Computed values

| compound | case | theory | remark | result |
|---|---|---|---|---|
| non-crystalline GeSe2 | one HCl molecule, static geometry at the minimum-energy site of one simulation cell, centre 1.82 Å from the closest atom of the guest-free glass, closest contact H···Se = 2.30 Å | r2SCAN+rVV10 | a learned potential made the glass; counted from a lower form of the glass | guest harm. vib. freq. (highest, glass fixed) 2390 cm⁻¹; 2nd highest harmonic normal-mode frequency of the gas species with the glass network fixed 480 cm⁻¹; guest harm. vib. freq. (3rd highest, glass fixed) 460 cm⁻¹; 4th highest harmonic vibrational wavenumber of the guest in the rigid glass 110 cm⁻¹; 5th highest harmonic vibrational wavenumber of the guest in the rigid glass 60 cm⁻¹; 6th highest harmonic vibrational wavenumber of the guest in the rigid glass 40 cm⁻¹ |
| ordinary-density a-SiO2 constructed with a bond-switching algorithm | one NO molecule, most stable site in a single supercell, center 3.2 Å from the nearest unperturbed host atom, shortest guest–host distance d(O–O) = 3.16 Å, static | r2SCAN+rVV10 | the glass is a bond-switching model; the search can miss sites where the gas takes an electron or reacts | guest harm. vib. freq. (highest, glass fixed) 1990 cm⁻¹; 2nd highest harmonic normal-mode frequency of the gas species with the glass network fixed 100 cm⁻¹; guest harm. vib. freq. (3rd highest, glass fixed) 70 cm⁻¹; 4th highest harmonic vibrational wavenumber of the guest in the rigid glass 60 cm⁻¹; 5th highest harmonic vibrational wavenumber of the guest in the rigid glass 50 cm⁻¹; 6th highest harmonic vibrational wavenumber of the guest in the rigid glass 30 cm⁻¹ |
| non-crystalline InGaZnO4 | one N2 molecule, transition-state structure in one cell's limiting constriction, whose centre lies 0.66 Å from the nearest atom of the undistorted network, shortest contact 2.24 Å from guest N to host Zn | r2SCAN+rVV10 | a learned potential made the glass; bonds of the glass change; one of the path's saddles is unconfirmed, so the barrier may be too low; a lower path may be missing | guest harm. vib. freq. (highest, glass fixed) 2390 cm⁻¹; 2nd highest harmonic normal-mode frequency of the gas species with the glass network fixed 300 cm⁻¹; guest harm. vib. freq. (3rd highest, glass fixed) 230 cm⁻¹; 4th highest harmonic vibrational wavenumber of the guest in the rigid glass 190 cm⁻¹; 5th highest harmonic vibrational wavenumber of the guest in the rigid glass 170 cm⁻¹ |
| non-crystalline As2Se3 | one Ar atom, static geometry at the minimum-energy site of one simulation cell, centre 2.83 Å from the closest atom of the guest-free glass, closest contact Ar···Se = 3.26 Å | r2SCAN+rVV10 | a learned potential made the glass | guest harm. vib. freq. (highest, glass fixed) 120 cm⁻¹; 2nd highest harmonic normal-mode frequency of the gas species with the glass network fixed 80 cm⁻¹; guest harm. vib. freq. (3rd highest, glass fixed) 40 cm⁻¹ |
| amorphous SiC:H dielectric whose H atomic fraction is 42% (represented by Si40C44H60) | one NO molecule, transition-state structure in one cell's limiting constriction, whose centre lies 1.84 Å from the nearest atom of the undistorted network, shortest contact 1.84 Å from guest N to host H | r2SCAN+rVV10 | the glass is a bond-switching model; the search can miss sites where the gas takes an electron or reacts; for the intact gas, which may also react with the glass | guest harm. vib. freq. (highest, glass fixed) 1800 cm⁻¹; 2nd highest harmonic normal-mode frequency of the gas species with the glass network fixed 390 cm⁻¹; guest harm. vib. freq. (3rd highest, glass fixed) 290 cm⁻¹; 4th highest harmonic vibrational wavenumber of the guest in the rigid glass 180 cm⁻¹; 5th highest harmonic vibrational wavenumber of the guest in the rigid glass 170 cm⁻¹ |
| non-crystalline Zr2Al2O7 | one triplet O2 molecule, most stable site in a single supercell, center 1.73 Å from the nearest unperturbed host atom, shortest guest–host distance d(O–O) = 2.46 Å, static | r2SCAN+rVV10 | a learned potential made the glass; bonds of the glass change; the search can miss sites where the gas takes an electron or reacts | guest harm. vib. freq. (highest, glass fixed) 1480 cm⁻¹; 2nd highest harmonic normal-mode frequency of the gas species with the glass network fixed 250 cm⁻¹; guest harm. vib. freq. (3rd highest, glass fixed) 220 cm⁻¹; 4th highest harmonic vibrational wavenumber of the guest in the rigid glass 200 cm⁻¹; 5th highest harmonic vibrational wavenumber of the guest in the rigid glass 160 cm⁻¹; 6th highest harmonic vibrational wavenumber of the guest in the rigid glass 130 cm⁻¹ |
| non-crystalline GeS2 | one NH3 molecule, transition-state structure in one cell's limiting constriction, whose centre lies 2.23 Å from the nearest atom of the undistorted network, shortest contact 2.23 Å from guest N to host Ge | r2SCAN+rVV10 | a learned potential made the glass; a lower path may be missing | guest harm. vib. freq. (highest, glass fixed) 3520 cm⁻¹; 2nd highest harmonic normal-mode frequency of the gas species with the glass network fixed 3360 cm⁻¹; guest harm. vib. freq. (3rd highest, glass fixed) 3270 cm⁻¹; 4th highest harmonic vibrational wavenumber of the guest in the rigid glass 1620 cm⁻¹; 5th highest harmonic vibrational wavenumber of the guest in the rigid glass 1600 cm⁻¹; 6th highest harmonic vibrational wavenumber of the guest in the rigid glass 1220 cm⁻¹ |
| non-crystalline TiSi2O6 | one He atom, at one cell's bottleneck, in a ring of 2 Ti, 4 Si and 6 O atoms, centred 2 Å from the nearest atom of the undisturbed glass, closest contact He to O 2.32 Å, at the transition state | r2SCAN+rVV10 | a learned potential made the glass | guest harm. vib. freq. (highest, glass fixed) 460 cm⁻¹; 2nd highest harmonic normal-mode frequency of the gas species with the glass network fixed 210 cm⁻¹ |
| non-crystalline Y2Si2O7 | one N2 molecule, at one cell's bottleneck, in a ring of 3 Y, 2 Si and 5 O atoms, centred 1.74 Å from the nearest atom of the undisturbed glass, closest contact N to O 2.27 Å, at the transition state | r2SCAN+rVV10 | a learned potential made the glass; bonds of the glass change; a lower path may be missing | guest harm. vib. freq. (highest, glass fixed) 2370 cm⁻¹; 2nd highest harmonic normal-mode frequency of the gas species with the glass network fixed 430 cm⁻¹; guest harm. vib. freq. (3rd highest, glass fixed) 310 cm⁻¹; 4th highest harmonic vibrational wavenumber of the guest in the rigid glass 250 cm⁻¹; 5th highest harmonic vibrational wavenumber of the guest in the rigid glass 210 cm⁻¹ |
| BSG (Si30B8O72, B:Si = 4:15) | one HF molecule, at one cell's bottleneck, in a ring of 8 Si and 8 O atoms, centred 2.22 Å from the nearest atom of the undisturbed glass, closest contact H to O 1.70 Å, at the transition state | r2SCAN+rVV10 | the glass is a bond-switching model | guest harm. vib. freq. (highest, glass fixed) 3590 cm⁻¹; 2nd highest harmonic normal-mode frequency of the gas species with the glass network fixed 780 cm⁻¹; guest harm. vib. freq. (3rd highest, glass fixed) 630 cm⁻¹; 4th highest harmonic vibrational wavenumber of the guest in the rigid glass 260 cm⁻¹; 5th highest harmonic vibrational wavenumber of the guest in the rigid glass 150 cm⁻¹ |
| non-crystalline Na2Si2O5 | one He atom, at one cell's bottleneck, in a ring of 3 Na, 2 Si and 5 O atoms, centred 1.96 Å from the nearest atom of the undisturbed glass, closest contact He to Na 2.12 Å, at the transition state | r2SCAN+rVV10 | a learned potential made the glass | guest harm. vib. freq. (highest, glass fixed) 540 cm⁻¹; 2nd highest harmonic normal-mode frequency of the gas species with the glass network fixed 290 cm⁻¹ |
| non-crystalline Al3O3N | one Ne atom, static geometry at the minimum-energy site of one simulation cell, centre 2.51 Å from the closest atom of the guest-free glass, closest contact Ne···O = 2.61 Å | r2SCAN+rVV10 | a learned potential made the glass | guest harm. vib. freq. (highest, glass fixed) 210 cm⁻¹; 2nd highest harmonic normal-mode frequency of the gas species with the glass network fixed 150 cm⁻¹; guest harm. vib. freq. (3rd highest, glass fixed) 100 cm⁻¹ |
| amorphous hydrogenated silicon-rich nitride (SiN:H) with 13 atomic percent hydrogen (simulation cell Si52N56H16) | one He atom, at one cell's bottleneck, in a ring of 5 Si and 5 N atoms, centred 1.08 Å from the nearest atom of the undisturbed glass, closest contact He to H 1.72 Å, at the transition state | r2SCAN+rVV10 | the glass is a bond-switching model | guest harm. vib. freq. (highest, glass fixed) 780 cm⁻¹; 2nd highest harmonic normal-mode frequency of the gas species with the glass network fixed 510 cm⁻¹ |
| non-crystalline GeSe | one H2O molecule, static geometry at the minimum-energy site of one simulation cell, centre 3.1 Å from the closest atom of the guest-free glass, closest contact O···Ge = 3.01 Å | r2SCAN+rVV10 | a learned potential made the glass | 7th highest harmonic vibrational wavenumber of the guest in the rigid glass 110 cm⁻¹; 8th highest harmonic vibrational wavenumber of the guest in the rigid glass 80 cm⁻¹; 9th highest harmonic vibrational wavenumber of the guest in the rigid glass 80 cm⁻¹ |